[r²SCAN + SOC] Ag4CdSi2S7 (Cc): valence spin splitting = 4 meV, conduction spin splitting = 0.00 meV
[r²SCAN+U] CoMn2V3(PO4)6 (P1): bulk over shear modulus = 2.49, longitudinal sound speed = 7.77 km/s, transverse sound speed = 3.97 km/s, mean sound speed = 4.45 km/s, Debye temperature = 577 K, minimum lattice thermal conductivity = 1.7 W/(m K)
[r²SCAN+rVV10] Rb3NaNp3S8 (R-3m): electron mass (in the ab plane) = 4.3 m_e, electron mass (along c) = 44 m_e
[r2SCAN meta-GGA] Zr2CrB6 (P6/mmm): interband ε2 (3 eV) = 15, interband ε2 (5 eV) = 9.8